According to PBEsol ΔSCF on HSE06+D3(BJ) geometries, a Hf atom (bonded to 6 O at 2.04 to 2.29 Å; 3.4 Å from the defect's centre; 5.1 Å into the amorphous HfO2 from the interface) at interstitial H (charge +1; 6.7 Å into the amorphous HfO2 from the interface) in a stack of amorphous HfO₂ film on a monolayer of WSe₂ (remark: atoms' shifts narrowly missed their lab check; one small model of the interface; includes a wider rearrangement of the stack; the frozen core made Hf's shifts 21% too large in test molecules) has a ΔEB(Hf 4f) referenced to the average line position inside the a-HfO₂ layer without the defect of 0.53 eV, an initial-state component of the Hf 4f binding-energy shift, referenced to the average peak position inside the pristine a-HfO₂ of 0.60 eV and a core-hole screening part of the hafnium 4f XPS peak shift from the mean position inside the defect-free amorphous HfO₂ layer of -0.07 eV.